Simulation summary

The reaction S-S + CH3OH → S-OCH3 + H-S of one molecule with one S-S bond in glassy GeS2 (at one 2.06 Å bond picked as typical, with the attacked S bonded to 1 S and 1 Ge, and the leaving S to 2 S at an angle of 107° to the bond, in the product) was studied in r2SCAN+rVV10 (remark: a learned potential made the glass), where its net charge on the attacked S by Bader partitioning equals 0.22 e, its partial charge (Bader) on the leaving S equals 0.00 e, its Bader charge on the O atom of the molecule equals -1.08 e and its transferred-H Bader charge equals 0.04 e.